First-principles data

| crystal | space group | case | theory | remark | d(H–P) at the defect (64-atom host supercell, 1 k-point) [angstrom] | ⟨d(P–P)⟩ over 3 P neighbors of the defect P (64-site cell, single k-point) [angstrom] |
|---|---|---|---|---|---|---|
| zinc-blende InP | F-43m | P on In's site next to interstitial H, charge +1, C3v symmetry | RPBE at r²SCAN's lattice | further local modes may be missing | 1.440 | 2.276 |